Simulation summary

GGA-PBEsol gives Mn4Ru4Rh4Si3Ge (space group P-43m, cubic) a net magnetic moment of 1.00 μB per atom.
HSE predicts that a H(O) center (site 1 of 4) in Sr3Sn2O7 (space group Cmcm, orthorhombic) (1 out of 28) has a calculated widest gap near the Fermi level of 3.482 eV, a calculated gap between filled and empty levels of 0.678 eV, a net spin moment of the cell of 1 μB and a largest spin moment on one atom of 0.100 μB.
r²SCAN gives a neutral S(Te) center (site 2 of 3) in Hg5SSeTe3 (space group Cm, monoclinic) (30-atom cell, chemical potentials of the pure elements) a formation energy of 0.04 eV.
HSEsol gives a (010)-oriented surface of ScAgTe2O8 (space group Cmmm, orthorhombic) (t_film = 7.1 Å) an ionization potential of 6.75 eV.
r²SCAN+D3(BJ)+SOC predicts that a neutral Y(Ir) center in SrYIr4 (space group F-43m, cubic) (24-atom cell, chemical potentials of the pure elements) has a formation energy of 1.39 eV.
GGA-PBEsol predicts that a Cu(Cr) center in Z-phase NbCrN (1 out of 8) has a density of states within about 0.4 eV of the Fermi level of 0.465 states/eV per atom.
HSE gives Cd4Zn3S7 (space group Imm2, orthorhombic) a lattice constant a of 4.002 Å, a lattice constant b of 4.002 Å and a lattice constant c of 40.19 Å.
HSE gives the (010) surface of LaYPd2In4 (space group Amm2) (9.1 Å film) a calculated band gap of 0.00 eV.
r²SCAN predicts that a Nb(Fe) center in FePt3 (space group P4/mmm, tetragonal) (1 out of 8) has a substitution energy of -1.93 eV.
r²SCAN+rVV10 gives an As(Se) center in K2AgVSe4 (space group Fddd, orthorhombic) (1 out of 16) a net spin moment of the cell of 1 μB and a largest spin moment on one atom of 0.310 μB.
HSE03 predicts that a neutral Cu(Al) center (next to 4 Al, 6 Cu and 2 Zr) in ZrCu7Al5 (space group C2, monoclinic) (26 atoms per supercell) has a density of states within about 0.4 eV of the Fermi level of 0.299 states/eV per atom.
GGA-PBEsol predicts that the (110) surface of VNbO4 (space group C2/m) (3.7 Å film) has a calculated band gap of 0.00 eV.
PET-OMat-S (machine-learned potential) predicts that Ti2FeCoSb2 (space group I-42d, tetragonal) has a lowest optical phonon at the zone centre (negative if imaginary) of 93.84 cm⁻¹.
r²SCAN gives a neutral H interstitial in Zr5Ge3 (space group Fmmm) (32-atom cell) a density of states within about 0.4 eV of the Fermi level of 0.813 states/eV per atom.
MACE-MPA-0 (machine-learned potential) gives a neutral Va(In) center in V6MnIn (space group Pm-3, cubic) (32-atom cell, chemical potentials of the pure elements) a formation energy of 1.60 eV.
PET-OMat-S (machine-learned potential) gives a neutral H(i) center in MnFeBr4 (space group R-3m, rhombohedral) (24-atom cell, chemical potentials of the pure elements) (remark: doubtful: it includes the strain energy of another functional's geometry) a formation energy of 0.94 eV.
HSE gives the (100) surface of Sr3Cu2Ga7 (space group C2/m) (13.7 Å film) (remark: doubtful: it includes the strain energy of another functional's geometry) a surface energy of 0.70 J/m².
r²SCAN gives a neutral Si(Rh) center in TiRh2Si (space group I4/mmm, tetragonal) (32-atom cell, chemical potentials of the pure elements) a formation energy of 2.61 eV.
r²SCAN gives a (110)-oriented surface of Co3Al2Si (space group P4/mmm, tetragonal) (t_film = 3.9 Å) a mean distance to the nearest neighbour of 2.402 Å, a distance between the film's outermost nuclei of 2.054 Å and a shortest distance between two atoms of 2.352 Å.
GGA-PBEsol gives Ag4Cu3 (space group I4mm, tetragonal) a volume of 14.4 Å³ per atom.
GGA-PBEsol gives a Ce(Tb) center in KTbS2 (space group R-3m, rhombohedral) (1 out of 7) (remark: doubtful) a lattice constant a of 4.036 Å, a lattice constant c of 21.71 Å, a mean distance from the doped site to its 6 nearest neighbours of 2.776 Å and a change in volume per atom of 1.102 %.
r²SCAN+rVV10 gives a Sn(Ti) center (site 2 of 3) in Ti3TaGa2N2 (space group P3m1, trigonal) (1 out of 12) a density of states within about 0.4 eV of the Fermi level of 0.418 states/eV per atom.
HSE12s gives BaSrPtGe (space group R3m) a calculated band gap of 0.00 eV.
HSE gives a (100)-oriented surface of CdHgZnS3 (space group P21, monoclinic) (t_film = 12.0 Å) a surface energy of 0.29 J/m².